Computed values

[r²SCAN] Ti3MnRu4 (P4/mmm) (remark: metallic, and in good metals electrons carry most of the heat): B/G = 1.97, longitudinal sound velocity vL = 6.41 km/s, transverse acoustic velocity = 3.53 km/s, Debye sound velocity vD = 3.93 km/s, Debye temperature θD = 482 K, minimum lattice thermal conductivity κ_min = 1.3 W/m·K
[r2SCAN+rVV10] SnSbAs (Imm2, orthorhombic) (remark: metallic, and in good metals electrons carry most of the heat): B/G = 2.06, longitudinal sound velocity vL = 3.73 km/s, transverse acoustic velocity = 2.02 km/s, Debye sound velocity vD = 2.26 km/s, Debye temperature θD = 226 K, minimum lattice thermal conductivity κ_min = 0.49 W/m·K
[r²SCAN] Mg2Co3Sn (R-3m) (remark: metallic, and in good metals electrons carry most of the heat): B/G = 1.70, longitudinal sound velocity vL = 5.50 km/s, transverse acoustic velocity = 3.15 km/s, Debye sound velocity vD = 3.50 km/s, Debye temperature θD = 418 K, minimum lattice thermal conductivity κ_min = 1.1 W/m·K
[r2SCAN+rVV10] Ba12FeSi3S20 (Pm, monoclinic): B/G = 1.91, longitudinal sound velocity vL = 4.32 km/s, transverse acoustic velocity = 2.40 km/s, Debye sound velocity vD = 2.67 km/s, Debye temperature θD = 266 K, minimum lattice thermal conductivity κ_min = 0.57 W/m·K